Simulation summary

| Compound | Case | Method | Remark | Result |
|---|---|---|---|---|
| reaction Ir(EtCp)(cod)* → Ir(cyclo[C(CHCH3)CHCHCHCH])(cod)* + H* on Ir(211) | cod: 1,5-cyclooctadiene | optB88-vdW//rev-vdW-DF2 | this method puts whole depositions too far uphill | reaction energy at infinite separation of the adsorbed species -0.95 eV |
| surface reaction BI* + H* → HI* + B* on the Mo(110) surface | - | rev-vdW-DF2 | not checked against measurements | reaction energy at infinite separation of the adsorbed species 1.46 eV |
| ring-opening step cyclo[C(C)CCC(C)CHCH]* -> CCCHCHC(C)CC* on the Ru(10-15) surface | - | optB88-vdW//rev-vdW-DF2 | not checked against measurements | reaction energy at infinite separation of the adsorbed species -0.65 eV |
| amorphous Al2O3 with 7.2 OH per nm² | reaction PhSH → SPh* + H* (by S-H scission; PhSH = benzenethiol), 1.11 nm² cell | optB88-vdW//r2SCAN+rVV10 | not checked against measurements; one patch of a glass that a learned potential made; the slab has a lower form | ΔEr for forming the adsorbed products from the non-interacting reactants -1.01 eV |
| scission of SiH2I* into SiHI* and H* on Si-terminated MnP-type RhSi(011) (cell axes ordered b < a < c) | - | r2SCAN+rVV10//rev-vdW-DF2 | not checked against measurements | reaction energy at infinite separation of the adsorbed species -0.07 eV |
| conversion of adsorbed RhCl(CO)2 and adsorbed aluminum into adsorbed Rh(CO)2 and adsorbed AlCl on Rh(211) | - | r2SCAN+rVV10//rev-vdW-DF2 | this method puts whole depositions too far uphill; the slab's lower magnetic state isn't used | reaction energy at infinite separation of the adsorbed species -0.49 eV |
| TiBr2(a) → TiBr(a) + Br(a) step on the C49-TiSi2(021) slab terminated by Si (bulk cell with a < c < b) | - | rev-vdW-DF2 | this method puts whole depositions too far uphill | reaction energy at infinite separation of the adsorbed species -0.33 eV |
| surface decomposition of HCN* to CH* + N* on the Al termination of θ-CuAl2(001) | - | RPBE//rev-vdW-DF2 | not checked against measurements; the surface itself rearranges | reaction energy at infinite separation of the adsorbed species -1.46 eV |
| surface reaction AlH(CH3)2Br* → Al(CH3)2Br* + H* on the Al-terminated γ-TiAl(110) surface | - | rev-vdW-DF2 | this method puts whole depositions too far uphill; a bond is so stretched that an adsorbate may be little more than its pieces | reaction energy at infinite separation of the adsorbed species -0.48 eV |
| reaction Ru(Me-amd)2* → Ru(CH3NC(CH3)NCH2)(Me-amd)* + H* on Ru/Si-terminated CsCl-type RuSi(110) | Me-amd: N,N'-dimethylacetamidinate | rev-vdW-DF2 | this method puts whole depositions too far uphill | reaction energy at infinite separation of the adsorbed species 0.65 eV |
| F-terminated Si(100)-(2×1), one F per dimer atom | etch step (*Si)SiF3 → *SiF + SiF2(g) (SiF2 leaving; once the site has reacted with 2 F2), simulation cell with a 1.18 nm² cross-section parallel to the surface | HSE06-D3(BJ)//r2SCAN+rVV10 | r2SCAN+rVV10 missed its lab check on desorption | reaction energy to the separated products 2.40 eV; desorption energy (E_des) of the gas-phase product 0.37 eV |
| reaction MoI4* + SiCl3* → MoI3* + SiCl3I* on Si-terminated hexagonal MoSi2(10-11) | - | r2SCAN+rVV10//rev-vdW-DF2 | this method puts whole depositions too far uphill; the surface itself rearranges | reaction energy at infinite separation of the adsorbed species 0.49 eV |
| amorphous Si3N4 with 4.3×10¹⁴ cm⁻² NH2 and 4.3×10¹⁴ cm⁻² NH | reaction N-H* + MoO2Cl2 → N-MoO2Cl* + HCl at a full inhibitor layer of benzoic acid (bound by PhCOOH + NH2* → C7H5O2* + NH3; 4.3 per nm²), less one molecule per cell,, cell footprint 1.16 nm² | rev-vdW-DF2//r2SCAN+rVV10 | not checked against measurements; its edge-sharing tetrahedra may be unusually reactive; one patch of a glass that a learned potential made; the slab has a lower form | ΔEr for forming the adsorbed products from the non-interacting reactants 0.42 eV; net reaction energy with reactants and products at infinite separation 0.25 eV |
| otherwise H-terminated Si(110) | reaction I* + H* → HI(g) (recombinative desorption) at two top atoms that surface each other across a trough (Si-I and Ge-H), cell cross-section 1.25 nm² parallel to the surface | HSE06-D3(BJ)//r2SCAN+rVV10 | not checked against measurements | reaction energy to the separated products 3.06 eV |
| Al(N(CH3)2)Br* → Al(N(CH3)2)* + Br* on Al-terminated Al3Ta(110) | - | RPBE//rev-vdW-DF2 | this method puts whole depositions too far uphill | reaction energy at infinite separation of the adsorbed species 0.67 eV |
| bare Co(0001) | reaction HfCl4 → HfCl3* + Cl* at a full inhibitor layer of ethanol (bound by EtOH → C2H5O* + ½ H2; 5.4 per nm²), less one molecule per cell,, 1.47 nm² cell | r2SCAN+rVV10 | not checked against measurements; the inhibitors move aside, over an unknown barrier; the reference layer relaxed to a lower form | ΔEr for forming the adsorbed products from the non-interacting reactants -1.54 eV |
| a-SiO2 with a surface OH coverage of 4.1 per nm² | reaction O-H* + Al(iBu)3 → O-Al(iBu)2* + isobutane (Al(iBu)3 = triisobutylaluminium), cell footprint 1.45 nm² | HSE06-D3(BJ)//r2SCAN+rVV10 | not checked against measurements; one patch of a glass that a learned potential made; the reference surface relaxed to a lower form; the slab has a lower form | ΔEr for forming the adsorbed products from the non-interacting reactants -3.06 eV; net reaction energy with reactants and products at infinite separation -2.70 eV; E(separated products) − E(separated reactants), with the surface annealed -2.82 eV; product desorption energy 0.36 eV |
| the reaction Pt(CH3)(CO)2* → Pt(CO)2* + CH3* on Si-terminated PtSi(011) (axes b < a < c) | - | RPBE//rev-vdW-DF2 | this method puts whole depositions too far uphill | reaction energy at infinite separation of the adsorbed species -1.69 eV |
| clean (001)-oriented slab of monoclinic HfO2 | etch step F2(g) → F (on 1 Hf and 1 O) + F (on 2 Hf) (F2 breaking its F-F bond), simulation cell with a 1.06 nm² cross-section parallel to the surface | rev-vdW-DF2//r2SCAN+rVV10 | not checked against measurements; the surface is metastable, as it has a lower form | reaction energy ΔEr from the isolated reactants to the product -3.66 eV |
| hydroxylated monoclinic ZrO2(-111), with 4.5 bridging OH per nm² | reaction [C4H11O3P]* + Ru(tmm)(CO)3 → [C4H11O3P]Ru(tmm)(CO)2* + CO (Ru(tmm)(CO)3 = tricarbonyl(trimethylenemethane)ruthenium) at a full inhibitor layer of butylphosphonic acid (bound by BuPO3H2 + OH* → PC4H10O3* + H2O; 4.5 per nm²), less one molecule per cell,, 1.33 nm² cell | r2SCAN+rVV10 | not checked against measurements; the reference layer relaxed to a lower form | ΔEr for forming the adsorbed products from the non-interacting reactants 1.43 eV; net reaction energy with reactants and products at infinite separation 1.69 eV |
| H-loss step CH3CH2CH2* → CH3CH2CH* + H* on the ScSi(010) slab (Sc/Si-terminated, bulk cell edges c < a < b) | - | rev-vdW-DF2 | not checked against measurements; the program warned about an electronic state | reaction energy at infinite separation of the adsorbed species 0.79 eV |
| the reaction H2O* → OH* + H* on Al/Sc-terminated Al3Sc(111) | - | r2SCAN+rVV10//rev-vdW-DF2 | not checked against measurements | reaction energy at infinite separation of the adsorbed species -1.28 eV |
| bare W(110) | reaction Mo(NMe2)4 → Mo(NMe2)3* + NMe2* (Mo(NMe2)4 = tetrakis(dimethylamido)molybdenum) at a full inhibitor layer of (dimethylamino)trimethylsilane (bound by SiMe3(NMe2) → SiC5H14N* + ½ H2; 2.0 per nm²), 1.48 nm² cell | r2SCAN+rVV10 | not checked against measurements; a product has no bond to the surface, and might desorb; the inhibitors move aside, over an unknown barrier | ΔEr for forming the adsorbed products from the non-interacting reactants 0.50 eV |
| bare TiN(100) | reaction Ru(tmm)(CO)3 → Ru(tmm)(CO)2* + CO* (Ru(tmm)(CO)3 = tricarbonyl(trimethylenemethane)ruthenium) at a full inhibitor layer of CF3COOH (bound by CF3COOH → C2O2F3* + ½ H2; 5.6 per nm²), less one molecule per cell,, 1.78 nm² cell | rev-vdW-DF2//r2SCAN+rVV10 | not checked against measurements | ΔEr for forming the adsorbed products from the non-interacting reactants 0.89 eV |